Simulation summary

| crystal | case | method | remark | result |
|---|---|---|---|---|
| α-cristobalite SiO<sub>2</sub>(101) slab terminated by 4.9 single Si–OH groups per nm² of surface | etch step (*O)3SiH + HCl(g) → (*O)3SiCl + H2(g) (HCl replacing H), A<sub>cell</sub> = 1.63 nm² | r2SCAN+rVV10 | - | E<sub>HOMO</sub> − E<sub>vac</sub> of the slab (after the step, any gaseous product desorbed) -8.11 eV; lowest unoccupied energy level of the slab relative to vacuum after the reaction step and removal of any gaseous product -1.54 eV; Δμ per cell along the outward normal (final minus initial surface, any gaseous product removed) -0.13 e Å |
| AlN(0001), with OH on three in four of the top Al atoms and H2O on the rest | etch step *Al + *OH + HF(g) + HF(g) → *Al-F + HF(g) + H2O(g) (HF turning OH into H2O, with a second HF as the proton's relay), 1.00 nm² cell | r2SCAN+rVV10 | one edge is a state of the slab's back; the polar slab has an unscreened field; the surface is metastable, as it has a lower form | energy of the highest occupied state of the initial slab, referenced to vacuum -6.92 eV; lowest unoccupied orbital energy of the initial slab on the absolute vacuum scale -3.44 eV |
| β-Si<sub>3</sub>N<sub>4</sub>(0001) with 6.0 × 10¹⁴ NH<sub>2</sub>/cm² and 6.0 × 10¹⁴ NH/cm² | etch step (*N)2(*NH)Zr(NH2) + HF(g) → (*N)2(*NH)ZrF + NH3(g) (HF replacing NH2; Zr in place of the reacting Si atom; the site also has a dative bond to *NH), A<sub>cell</sub> = 1.50 nm² | r2SCAN+rVV10 | - | energy of the highest occupied state of the initial slab, referenced to vacuum -4.28 eV; lowest unoccupied orbital energy of the initial slab on the absolute vacuum scale -0.63 eV; E<sub>HOMO</sub> − E<sub>vac</sub> of the slab (after the step, any gaseous product desorbed) -4.55 eV; lowest unoccupied energy level of the slab relative to vacuum after the reaction step and removal of any gaseous product -0.72 eV |
| diamond(100)(2×1) + 23.7 H/nm², adsorbed on the bare symmetric-dimer surface | 1.01 nm² slab cell | r2SCAN+rVV10 | a rebuilt layer, which a real surface needn't reach; r2SCAN+rVV10's magnetism here may be an artefact; this method missed its lab check on level shifts | valence band edge of the slab, referenced to the vacuum level -4.16 eV; slab E<sub>C</sub> relative to the vacuum level -0.49 eV |
| Si<sub>0.5</sub>Ge<sub>0.5</sub>(100)(2×1) with two H per dimer (one on each atom) | etch step H(g) → H (on the site's neighbour Si), with none of the surface's bonds parted (the first reaction of H• near the Si-Si back bond of (*Si)2SiH2; once the site has reacted with 1 H2), at a site with one Si that starts bonded to Si at 2.35, Si at 2.36, Si at 2.39 and Ge at 2.41 Å, 1.22 nm² cell | r2SCAN+rVV10 | its k-points omit Γ, so the gap may be too wide; one random arrangement of the alloy | energy of the highest occupied state of the initial slab, referenced to vacuum -5.07 eV; lowest unoccupied orbital energy of the initial slab on the absolute vacuum scale -3.31 eV |
| initially adsorbate-free monoclinic HfO<sub>2</sub>(-111) after uptake of 1.5 HF per nm² | 1.31 nm² slab cell | HSE06//r2SCAN+rVV10 | - | valence band edge of the slab, referenced to the vacuum level -7.52 eV; slab E<sub>C</sub> relative to the vacuum level -1.90 eV |
| otherwise hydrogen-covered, 2×1-reconstructed (001) surface of silicon | reaction F* + H* → HF(g) (recombinative desorption) at the two atoms of one dimer (Si-F and Si-H), A<sub>cell</sub> = 2.36 nm² | r2SCAN+rVV10 | its k-points omit Γ, so the gap may be too wide | energy of the slab's highest occupied state with respect to vacuum prior to reaction -5.47 eV; position of the initial slab's lowest empty electronic state relative to E<sub>vac</sub> -3.51 eV; energy of the slab's highest occupied state with respect to vacuum after reaction and desorption of any gaseous byproduct -5.15 eV; slab LUMO energy relative to vacuum after the reaction step (any gaseous product removed) -3.99 eV |
| H-terminated Ge(111) (one H per surface Ge atom) | etch step (*Ge)SiI3 + I2(g) → *GeI + SiI4(g) (I2 breaking the last Si-Ge back bond), A<sub>cell</sub> = 1.25 nm² | r2SCAN+rVV10 | its k-points omit Γ, so the gap may be too wide | energy of the highest occupied state of the initial slab, referenced to vacuum -4.91 eV; lowest unoccupied orbital energy of the initial slab on the absolute vacuum scale -3.42 eV; E<sub>HOMO</sub> − E<sub>vac</sub> of the slab (after the step, any gaseous product desorbed) -4.95 eV; lowest unoccupied energy level of the slab relative to vacuum after the reaction step and removal of any gaseous product -3.46 eV |
| β-PbF<sub>2</sub>(111) slab | 1.35 nm² slab cell | r2SCAN+rVV10 | - | valence band edge of the slab, referenced to the vacuum level -6.68 eV; slab E<sub>C</sub> relative to the vacuum level -1.91 eV |
| amorphous MoO<sub>3</sub> surface bearing 4.1 OH groups per square nanometer, a model of the native oxide on Mo metal | full inhibitor layer of pyridine (bound by pyridine → C5H4N* + H*), supercell area 1.46 nm², surface density 2.0 molecules per nm² | r2SCAN+rVV10 | its electronic state is in doubt; not fully relaxed; one more molecule would fit; one patch of a glass that a learned potential made; sensitive to the site; some protons have moved; this layer may not form | energy of the highest occupied electronic state of the slab with respect to the vacuum level -3.63 eV; lowest unoccupied eigenvalue of the slab, aligned to the vacuum level -3.21 eV |
| amorphous TiO<sub>2</sub> with 4.1 OH/nm² | inhibitor layer of 3-hexyne (bound by hexyne + H* → C6H11*), supercell area 1.46 nm², surface density 0.7 molecules per nm² | r2SCAN+rVV10 | one patch of a glass that a learned potential made; sensitive to the site | energy of the highest occupied electronic state of the slab with respect to the vacuum level -5.69 eV; lowest unoccupied eigenvalue of the slab, aligned to the vacuum level -4.45 eV |
| chlorinated α-Al2O3(0001), with 5.1 terminal Cl and 5.1 bridging OH per nm² | etch step *AlCl + HCl(g) → *AlCl-Cl + H (on 1 Cl) (HCl splitting its H-Cl bond), 1.37 nm² cell | r2SCAN+rVV10 | - | energy of the highest occupied state of the initial slab, referenced to vacuum -8.77 eV; lowest unoccupied orbital energy of the initial slab on the absolute vacuum scale -2.81 eV; Δμ<sub>z</sub> per cell (TS − initial surface, z pointing out of the surface) 0.25 e Å |